Simulation summary

Within ωB97M-V//ωB97X-D3(BJ), the I-loss channel forming SnF2⁻ in DEA to gaseous SnF2I (remark: not checked against measurements) is found to have a thermochemical threshold energy at 0 K of -0.62 eV.
Within HSE06 (partly with r2SCAN force constants) + T-matrix and Boltzmann transport, molybdenum in an interstitial position (Mo_i) in GaAs (neutral point defects, number density 1·10²⁰ cm⁻³) (remark: the same calculation in r2SCAN missed its lab check; from a small supercell, whose images affect the defect strongly) is found to have a lattice thermal conductivity at 300 K (free paths limited by boundaries to 20 nm) of 5.09 W/(m K), a lattice thermal conductivity at 300 K (free paths limited by boundaries to 100 nm) of 9.25 W/(m K) and a lattice thermal conductivity at 300 K (free paths limited by boundaries to 1000 nm) of 15.8 W/(m K).
Within scalar-relativistic r2SCAN, a single gas-phase pair of neutral Br and Nb atoms (most stable electronic state found, E = 0 for the dissociated atoms) (remark: not checked against measurements) is found to have an interaction energy (0.3 Å apart) of 9037.2 eV, an interaction energy (0.35 Å apart) of 6038.9 eV, an interaction energy (0.4 Å apart) of 4202.7 eV, an interaction energy (0.45 Å apart) of 3056.2 eV, an interaction energy (0.5 Å apart) of 2221.8 eV and an interaction energy (0.6 Å apart) of 1184.0 eV.
Within ωB97M-V//r2SCAN+rVV10, the reaction Hf(acac)2* + 2 F* → Hf vacancy + HfF2(acac)2(g) at a top Hf atom (originally bonded to already come out onto the surface, 6.3 Å from its site, and has 6 F) on fluorinated monoclinic HfO2(-111), with 18.3 F per nm² (in a rebuilt form of the surface, 1.31 nm² cell) (remark: not checked against measurements; the surface has many rebuilt forms, and lower ones may exist; the surface is metastable, as it has a lower form) is found to have a desorption energy of the etch product of 4.16 eV.
Within rev-vdW-DF2, substitutional Al at a site 5.2 Å below the Mo(111) surface (remark: this method missed its lab check on pure metals) is found to have a substitution energy (Al taken from solid Al, Mo returned to solid Mo) of -0.08 eV.
Within r2SCAN on r2SCAN+rVV10 geometries, the reaction Si-N + NH3 → Si-NH2 + H-N of one molecule with one Si-N bond in hydrogenated a-SiCN containing 39 atom % H (Si36N22C28H54 supercell) (local environment of one bond chosen for a low-lying saddle point: length 1.77 Å, target Si attached to 2 N and 2 C, departing N attached to 1 H and 2 Si at 116° and 118° relative to the bond) (remark: not checked against measurements; the glass is a bond-switching model) is found to have an energy of the molecule beside the bond before it reacts (relative to the free gas and the empty glass) of -0.26 eV.
the reaction Ru(EtCp)* + H* → Ru* + EtCpH* on Ru(10-15) (EtCpH: 1-ethylcyclopentadiene) was studied in rev-vdW-DF2 (remark: the saddle is only one stage's, and another may be higher; DFT didn't follow the whole path), where its Ru-C distance in the transition state (breaking bond) equals 3.12 Å, its C-H distance in the transition state (forming bond) equals 1.57 Å, its magnitude of the transition state's imaginary frequency (rigid slab) equals 1137 cm-1, its net Bader charge on the adsorbate in the transition state equals -0.29 e and its zero-point correction to the forward barrier equals -0.11 eV.
Within rev-vdW-DF2//r2SCAN+rVV10, the reaction Mo(CO)5* + H2 → Mo(CO)5(H2) (which leaves the surface) on β-Si3N4(0001) with 6.0 OH and 6.0 NH per nm², carrying the product of Mo(CO)6 → Mo(CO)5* + CO (A = 1.50 nm² per cell) (remark: not checked against measurements; the slab has a lower form) is found to have a reaction energy (from the separated reactants to the adsorbed products) of -0.04 eV, a reaction energy (from the separated reactants to the separated products) of 0.40 eV and a desorption energy of the gaseous product of 0.44 eV.
The reaction H* + H* → H2(g) (recombinative desorption) at two neighbouring top atoms (Ge-H and Ge-H) on H-terminated Si(111) (A = 1.15 nm² per surface cell) was studied in HSE06-D3(BJ)//r2SCAN+rVV10 (remark: r2SCAN+rVV10 missed its lab check on barriers), where its activation barrier equals 1.90 eV, its reverse barrier (from the adsorbed products) equals 0.15 eV and its overall barrier (largest rise from any state to a later one, desorption included) equals 1.90 eV.
Within r2SCAN meta-GGA, an O atom (bonded to 2 In and 1 Ga; to 3 In and 1 Ga without the defect; 2.91 Å from the defect) at an O vacancy (charge +2; the missing O was bonded to 3 In; nearest metals In at 2.3 Å, In at 2.4 Å, In at 2.5 Å, In at 2.8 Å and Ga at 3.7 Å) in amorphous indium gallium oxide with an atomic In:Ga ratio of 3:1 (remark: not checked against measurements; a learned potential made the glass; without the cell's charged background, about 0.2 eV higher per unit of positive charge; with the core hole its sign may differ) is found to have an initial-state O 1s binding-energy shift (relative to its element's mean in the defect-free film) of -0.11 eV and an initial-state O 1s binding-energy shift (relative to the same atom without the defect) of 0.24 eV.
A surface Si atom (bonded to 3 Si, and to Si of the adsorbate; level with the adsorbate-free surface's top heavy atom) beside the adsorbed product of the step Si-H* + Si(OEt)4 → Si-Si(OEt)3* + EtOH on Si(100)-(2×1):H with H–Si–Si–H dimers (θ = 0.85 nm⁻²) was studied in HSE06 ΔSCF on r2SCAN+rVV10 geometries (remark: its lab check passed, but had no case like this; the product may have lower forms), where its core-level Si 2p3/2 binding energy (from the vacuum level of the adsorbate-free surface, calibrated to one measured line) equals 103.95 eV and its core-level Si 2p3/2 binding-energy shift (relative to the substrate's own line) equals 0.03 eV.
Within LAK on r2SCAN geometries, an O atom (bonded to 1 In, 1 Ga and 1 Zn; 3.90 Å from the defect) at interstitial H (charge -1; as H on metal; nearest metals In at 1.9 Å, In at 1.9 Å, Zn at 2.7 Å, In at 3.2 Å and In at 3.3 Å) in amorphous oxide with a metal composition of In:Ga:Zn = 3:2:1 (remark: such values missed their lab check; a learned potential made the glass; usually not the lowest form at this charge) is found to have a quadrupole coupling C_Q of ¹⁷O of 4.72 MHz.